Computed values

r2SCAN meta-GGA run on YbZr2F11 (Ibam) finished: net moment = 0.07 μB/atom
r2SCAN meta-GGA run on Au5ZnBi (P4/mmm) finished: interband ε2 (0.5 eV) = 157, interband ε2 (0.75 eV) = 111, interband ε2 (1 eV) = 62, interband ε2 (1.25 eV) = 29, interband ε2 (1.5 eV) = 19, interband ε2 (2 eV) = 12
r2SCAN+rVV10 run on RbSbCl₂F₂ (P2/c) finished: calculated least direct gap with spin-orbit coupling = 3.86 eV
r2SCAN shifted to the HSE06 gap run on Rb₃HTe₂O₈ (C2/m) finished: refractive index at long wavelengths = 1.66, electronic permittivity = 2.75, refractive index at 589 nm = 1.68, birefringence at long wavelengths = 0.076, birefringence at 589 nm = 0.081, Abbe number = 36
HSE06 hybrid DFT run on NaCa2Cl5 (Cmcm) finished: calculated band gap = 6.63 eV
r2SCAN+rVV10 run on Rb2MnS2 (Ibam) finished: distance to the next valence band of its spin = 0.00 eV
r2SCAN+rVV10 run on Ba₄AsBr₃ (Cmmm) finished: nearest neighbours (Ba–As) = 3.18 Å, nearest neighbours (Ba–Br) = 3.30 Å
r2SCAN+rVV10 run on LiAgPuBr₆ (P3̄1c) finished: magnetisation = 0.18 T
r2SCAN meta-GGA run on Ba₂MgB₆O₁₂ (R3̄) finished: bulk modulus = 68 GPa
r2SCAN+rVV10 run on Rb₂LiNbS₄ (P1̄) finished: electrons per atom (filled shells, Rb 4p) = 6.0, band centre from the valence band top (filled shells, Rb 4p) = -9.85 eV, electrons per atom (filled shells, Nb 4d) = 3.9, electrons per atom (filled shells, S 3p) = 4.8, band centre from the valence band top (filled shells, S 3p) = -1.51 eV
r2SCAN meta-GGA run on RhIn₃ (P4₂/mnm) finished: plasma frequency = 2.61 eV, rms Fermi velocity = 5.57 ×10⁵ m/s, resistivity times mean free path = 41.1 ×10⁻¹⁶ Ω m², lowest plasma frequency = 2.44 eV, highest plasma frequency = 2.92 eV, resistivity times mean free path along best axis = 32.6 ×10⁻¹⁶ Ω m²
r2SCAN meta-GGA run on NiAuSe2 (P63/mmc) finished: largest spin moment within a sphere = 0.80 μB, mean spin splitting in the top 1 eV of filled states = 0.010 eV, mean spin splitting in the bottom 1 eV of empty states = 0.008 eV, largest spin polarisation of a current = 0.0 %, best other order less best altermagnet = 3.1 meV per magnetic atom